DFT results

crystal, symmetry, system, theory, remark, result
MoSSe, P-6m2, "neutral Se vacancy, 24-atom cell, from the pure elements", DFT (PBE), doubtful: it includes the strain energy of another functional's geometry, defect formation energy 2.25 eV
YScAlInN4, Pmm2, -, DFT (PBE), doubtful: the cell and its end members may not have kept one structure, ΔE_mix vs. Pmm2 YScIn2N4 and Pmm2 YScAl2N4 85.54 meV/atom
AuCuSn8, C222, "(010) surface, 17.7 Å film", PBE+rVV10L, doubtful: it includes the strain energy of another functional's geometry, specific surface energy 0.51 J m-2
orthorhombic NbMo, Cmmm, -, DFT (PBEsol), -, density of states within about 0.2 eV of the Fermi energy 0.603 states/eV per atom; average electron speed at the Fermi level 7.928 10⁵ m/s
Al3PAs2, I-4m2, "(100) surface, 7.9 Å film", DFT (PBEsol), -, VBM depth below vacuum 5.47 eV
trigonal VSeTe, P-3m1, "sheet, 1 layer", rev-vdW-DF2, -, calculated energy band gap 0.00 eV
orthorhombic Hf3P2Se2S, Amm2, -, PET-OMat-S (machine-learned potential), -, formation energy -0.96 eV per atom
monoclinic ordered Ta0.5Nb0.5WS0.5Se3.5, Pm, -, rev-vdW-DF2, doubtful: it includes the strain energy of another functional's geometry, ΔE_mix vs. Pm Nb2W2SSe7 and Pm Ta2W2SSe7 -0.601 meV/atom
orthorhombic LaAlRu, Imma, -, DFT (PBE), -, formation energy -0.44 eV per atom
WPb2, P6222, "(0001) surface, 10.2 Å film", PET-OMAD-S (machine-learned potential), -, specific surface energy 0.53 J m-2
galena (PbS), -, "(001) face, 8.9 Å film", DFT (r2SCAN), -, mean nearest-neighbour distance 2.878 angstrom; film thickness (nucleus to nucleus) 5.774 angstrom; shortest interatomic distance d_min 2.869 angstrom
monoclinic ordered Sn0.5Ge1.5SiN4, Pm, "antimony atom occupying a germanium lattice site (site 1 of 3), 1 in 6", DFT (PBEsol), -, unit-cell parameter a 7.837 angstrom; cell length b 3.086 angstrom; cell parameter along the c axis 8.197 angstrom; average of the 4 shortest interatomic distances from the doping site 1.998 angstrom; relative change in volume per atom 0.509 %